Zr4Ag3In (#123) by SevenNet-0 (machine-learned potential) => G_VRH 25.12 GPa, VRH Young's modulus 69.85 GPa, elastic stiffness c11 114.9 GPa, elastic stiffness c12 85.70 GPa, elastic stiffness c13 110.3 GPa, elastic stiffness c33 179.1 GPa
Ta2GaB (R3m), on the lattice of Ta2GaC by PBEsol => lowest q = 0 optical phonon frequency ν_opt (minus sign if imaginary) 119.3 cm-1
Na2HgSnS4 (#82) by SevenNet-0 (machine-learned potential) => G_VRH 7.97 GPa, VRH Young's modulus 21.90 GPa, elastic stiffness c11 43.12 GPa, elastic stiffness c12 23.88 GPa, elastic stiffness c13 25.94 GPa, elastic stiffness c33 28.73 GPa
ordered Mg0.25Zn0.75Se (#25) by HSE06 => calculated band gap E_g 2.66 eV
Mg2Y (I4/mmm) by LDA => B_0 43 GPa
SrCuZnGa (R3m) by PBEsol => electrical resistivity at 300 K 26.2 μΩ·cm
MgGa2Zn2 (#139) by HSE06 => DOS within ~0.2 eV of E_F 0.243 states/eV per atom
BaMgAgBi (#216) by MACE-MPA-0 (machine-learned potential) => elastic stiffness c11 52.55 GPa, elastic stiffness c12 25.74 GPa, elastic stiffness c44 -7.19 GPa
TaNb2Au6Al3 (#65) by r2SCAN => DOS within ~0.4 eV of E_F 0.465 states/eV per atom
BaRhZn2 (#166) by r²SCAN+SOC => DOS within ~0.2 eV of E_F 0.510 states/eV per atom
TaMo2SiC4 (#156) by r2SCAN => volume per atom 12.3 Å³/atom
Na3As-type Li3P by PBEsol (remark: without LO-TO splitting) => highest-frequency Γ mode without LO–TO splitting 492 cm-1
In2GeTe (#122), -1.6% (001) biaxial strain by mBJ => calculated band gap E_g 0.48 eV
La2Ga3Ge (#25) by PBEsol => ΔH_f -0.77 eV per atom
FeRu3Ga12 (#38), +2.4% (001) biaxial strain by GW (G₀W₀@r²SCAN) => calculated minimum direct energy gap 0.603 eV
LiMgGaO3 (#44) by rSCAN => calculated minimum direct energy gap 4.253 eV